Computed values

Y5Sn3 (P63/mcm)
functional: r²SCAN
⟨q_Bader⟩(Y): 1.36 e
⟨q_Bader⟩(Sn): -2.26 e

Ba6PtP (C2/m)
functional: r²SCAN+rVV10
nearest-neighbour Ba–Pt distance: 3.12 angstrom
nearest-neighbour Ba–P distance: 3.15 angstrom

BiRh(SeO3)3 (P2_12_12_1, orthorhombic)
functional: r²SCAN shifted to the HSE06 gap
n_∞: 2.05
optical permittivity ε_opt: 4.20
real part of the complex refractive index at 589 nm: 2.11
zero-frequency electronic birefringence Δn(0): 0.050
Δn at 589 nm: 0.057
V_d: 24

Sc4InSbN2 (P-6m2)
functional: r²SCAN
electronic density of states at the Fermi level N(E_F): 0.48 per eV per atom